Simulation summary

Compound & Space group & Case & Functional & Remark & ΔE_sub [eV] \\
\hline
Ni6In2SnSb & P2 & Pb substituting for In (site 2 of 2), 1 in 6 & OFR2 & doubtful: it includes the strain energy of another functional's geometry & 0.41 \\
Ti-Ru compound Ti3Ru & Fm-3m, No. 225 & tantalum at the titanium position (Ta_Ti) (next to 4 Ru and 4 Ti), 1 out of 24 & PET-OMat-S (machine-learned potential) & - & 0.10 \\
Rh-Co-Pt-Ag compound RhCo3PtAg & Cm, No. 8 & indium at the silver position (In_Ag), 1 out of 6 & PET-OMat-S (machine-learned potential) & - & -0.70 \\
titanium tin platinum sulfide (TiSnPt2S8) & P2/m, No. 10 & niobium at the platinum position (Nb_Pt) (site 1 of 2), 1 out of 4 & rev-vdW-DF2 & - & -1.18 \\